Calculated properties

We ran rev-vdW-DF2 on Tl2Te5 (space group I4/m) and found that its formation energy is -0.02 eV/atom.

When Zr8N5 (space group P-4m2, tetragonal) is calculated with AM05 (remark: doubtful: it includes the strain energy of another functional's geometry), the formation energy is -1.62 eV/atom.

When Ta2Nb2WGe5 (space group R-3m) is calculated with DFT (PBE), the formation energy is 0.19 eV/atom.

When Al3NiPt (space group P3m1, trigonal) is calculated with DFT-LDA (remark: doubtful: it includes the strain energy of another functional's geometry), the formation energy is -0.81 eV/atom.

We ran PET-MAD-S 1.6 (machine-learned potential) on Cd2SSe (space group Pm, monoclinic) and found that its formation energy is -0.79 eV/atom.

When GeSb2S4 (space group I-4m2, tetragonal) is calculated with rev-vdW-DF2 (remark: doubtful: it includes the strain energy of another functional's geometry), the formation energy is -0.29 eV/atom.

We ran DFT-LDA on NbTa2Ge6 (space group C222, orthorhombic) and found that its formation energy is -0.33 eV/atom.

We ran DFT (PBE) on NbHfSr2O6 (space group P4/mmm, tetragonal) (remark: doubtful: it includes the strain energy of another functional's geometry) and found that its formation energy is -3.08 eV/atom.

When Sc2SSeTe (space group R3m, rhombohedral) is calculated with PBE+D3(BJ), the formation energy is -1.60 eV/atom.

When Ga2Sc8LuYN12 (space group C2/m, monoclinic) is calculated with DFT (r2SCAN), the formation energy is -1.75 eV/atom.

When TaSiC2 (space group R3m, rhombohedral) is calculated with optB88-vdW, the formation energy is -0.02 eV/atom.

We ran DFT (PBEsol) on Pb2O3 (space group P21/c) and found that its formation energy is -1.10 eV/atom. In experiments on it, the formation enthalpy is -1.019 eV/atom (298 K).